First-principles data

- CaMgSi2P4 (I-4): r2SCAN+SOC valence spin splitting 0.00 meV, conduction spin splitting 0.00 meV
- LuCoC (P42/mmc): DFT (r2SCAN) states at the Fermi level per eV per atom of its element (Lu 5d) 0.11, states at the Fermi level per eV per atom of its element (Lu 4f) 0.003, states at the Fermi level per eV per atom of its element (Co 3d) 0.75, states at the Fermi level per eV per atom of its element (C 2p) 0.11